Simulation summary

At the DFT (r2SCAN) level, the P-4m2 phase of InAlP2 with beryllium substituted for 6.25% of its indium atoms (6.8×10²⁰ dopants per cm³) (ordered alloy, periodic array of neutral dopants, at the undoped r2SCAN lattice, no spin-orbit coupling) (remark: not checked against measurements) shows a band velocity at the Fermi surface normalized to the undoped band's (corrected for the dopant array's band folding) of 0.99, a spectral weight of the band crossing EF after unfolding of 97 %, a relative Be weight in the band's Fermi-surface states of 0.7 % and a projected weight of the undoped band on the atom to be replaced, at the Fermi surface of 1.1 %.
At the DFT (r2SCAN) level, Cd-substituted GaSb (F-43m, Ga-site dopant fraction 6.25%, dopant concentration 1.1×10²¹ cm⁻³) (periodic array of neutral dopants, at the undoped r2SCAN+rVV10 lattice, no spin-orbit coupling) (remark: not checked against measurements) shows a band velocity at the Fermi surface normalized to the undoped band's (corrected for the dopant array's band folding) of 0.98, a spectral weight of the band crossing EF after unfolding of 84 %, a relative Cd weight in the band's Fermi-surface states of 3.7 % and a projected weight of the undoped band on the atom to be replaced, at the Fermi surface of 1.5 %.
At the DFT (r2SCAN) level, Sn-doped GaN (P63mc, 6.25% of N sites substituted, 2.7×10²¹ cm⁻³) (periodic array of neutral dopants, at the undoped r2SCAN lattice, no spin-orbit coupling) (remark: not checked against measurements) shows a v/v0 of the valence band, unfolded, at the energy one hole per dopant would reach of 0.94, a Bloch spectral weight retained by the unfolded valence band at the level corresponding to one hole per dopant of 53 %, a Sn site projection of the valence band at the Fermi level of one hole per dopant of 0.3 % and an undoped valence-band weight on the to-be-substituted atom at EF for a hole density equal to the dopant density of 4.8 %.
According to HSE06 on r2SCAN geometries, Zn2SnO4 (P4122) doped to 3.1×10²¹ cm⁻³ with Ta on the Sn sublattice (25% of sites) (periodic array of neutral dopants, at the undoped r2SCAN lattice, no spin-orbit coupling) (remark: not checked against measurements; the mass is rough, as the band is strongly mixed) has a band velocity at the Fermi surface normalized to the undoped band's (corrected for the dopant array's band folding) of 0.85.